{"compound": "Mg2Cu3Zn", "space_group": "R-3m", "system": "In substituting for Zn, 1 in 4", "method": "PW91", "remark": "doubtful: it includes the strain energy of another functional's geometry", "ΔE_sub [eV]": 0.45}
{"compound": "beta-AuTi3", "system": "neutral titanium-on-gold antisite defect, 32-atom cell, Ti-rich", "method": "rev-vdW-DF2", "remark": "doubtful: it includes the strain energy of another functional's geometry", "E_f [eV]": 0.59}
{"compound": "Mg3O2Se", "space_group": "No. 164", "system": "nitrogen-for-oxygen substitution, 1 in 8", "method": "DFT-PBEsol", "remark": "doubtful: it includes the strain energy of another functional's geometry", "ΔE_sub [eV]": 2.22}
{"compound": "VMoN2", "space_group": "P-3m1", "system": "(10-10) surface, 9.6 Å film", "method": "DFT-PBE", "near-Fermi-level density of states (DOS, window half-width ≈ 0.2 eV) [states/eV per atom]": 0.502}
{"compound": "gamma-germanium(IV) nitride", "space_group": "No. 227", "system": "neutral germanium vacancy (6-fold site), 28-atom cell", "method": "DFT-PBE", "remark": "doubtful: the moment doesn't fit the electron count, so bands are partly filled on this k-mesh", "net μ_spin per cell [μB]": 0.917, "largest atomic spin magnetic moment [μB]": 0.099}
{"compound": "L21 AlRu2Nb", "system": "neutral niobium vacancy, 32-atom cell", "method": "DFT-PBE", "near-Fermi-level density of states (DOS, window half-width ≈ 0.4 eV) [states/eV per atom]": 0.446}
{"compound": "lithium telluride", "system": "(111)-oriented film, about 11 Å thick, with Cu for the outermost Li", "method": "PW91+U", "IP [eV]": 5.34}
{"compound": "Ba2CdAs2", "space_group": "Cmc21", "system": "(100) surface, 6.8 Å film", "method": "DFT-PBEsol", "mean distance to the closest neighbouring atom [Å]": 2.838, "film thickness measured between the outermost atomic centers [Å]": 6.090, "smallest interatomic separation [Å]": 2.538}